gas-phase reaction CrO2Me2 → CrO2Me + Me by PBE0-D3(BJ) → d(Cr-C) to the leaving ligand in the reactant 1.959 Å, total Mayer-Wiberg bond order to the leaving ligand 0.83, inverse compliance constant of the breaking bond 232 N/m, q_Bader(leaving ligand) in the reactant -0.24 e, vertical bond dissociation energy, electronic energy only 259 kJ mol⁻¹
gas-phase reaction Cr(CO)5(N2) → Cr(CO)4(N2) + CO by PBE0-D3(BJ) → d(Cr-C) to the leaving ligand in the reactant 1.895 Å, total Mayer-Wiberg bond order to the leaving ligand 0.77, inverse compliance constant of the breaking bond 230 N/m, q_Bader(leaving ligand) in the reactant -0.20 e, vertical bond dissociation energy, electronic energy only 190 kJ mol⁻¹
gas-phase reaction Cr(CO)5(OH2) → Cr(CO)4(OH2) + CO by PBE0-D3(BJ) (remark: a structure keeps a stray imaginary mode) → d(Cr-C) to the leaving ligand in the reactant 1.894 Å, total Mayer-Wiberg bond order to the leaving ligand 0.78, inverse compliance constant of the breaking bond 217 N/m, q_Bader(leaving ligand) in the reactant -0.22 e, vertical bond dissociation energy, electronic energy only 181 kJ mol⁻¹
gas-phase reaction Cr(dmp)3 → Cr(dmp)2 + dmp, dmp: 3-dimethylaminopropyl by PBE0-D3(BJ) → d(Cr-C) to the leaving ligand in the reactant 2.079 Å, d(Cr-N) to the leaving ligand in the reactant 2.493 Å, total Mayer-Wiberg bond order to the leaving ligand 0.83, q_Bader(leaving ligand) in the reactant -0.46 e, vertical bond dissociation energy, electronic energy only 321 kJ mol⁻¹
the gas-phase reaction Cr(CO)3 → Cr(CO)2 + CO by PBE0-D3(BJ) (remark: a ground state's spin is unsure) → d(Cr-C) to the leaving ligand in the reactant 1.970 Å, total Mayer-Wiberg bond order to the leaving ligand 0.74, inverse compliance constant of the breaking bond 175 N/m, q_Bader(leaving ligand) in the reactant -0.31 e, vertical bond dissociation energy, electronic energy only 152 kJ mol⁻¹